{"formula": "bare (110)-oriented molybdenum surface", "case": "surface Mo atom (bonded to 10 Mo, and to C and Zn of the adsorbate; 0.2 Å above the adsorbate-free surface's top heavy atom) beside intact adsorbed ZnEt2, surface coverage 0.89 nm⁻²", "xc": "r2SCAN+rVV10", "remark": "at best metastable, as a reacted form is lower", "d_min(Mo–Mo) [Å]": 2.73, "maximum bond distance r_max(Mo–Mo) [Å]": 3.22, "interatomic distance of the Mo-C bond (substrate to adsorbate) [Å]": 2.37, "interatomic distance of the Mo-Zn bond (substrate to adsorbate) [Å]": 2.58}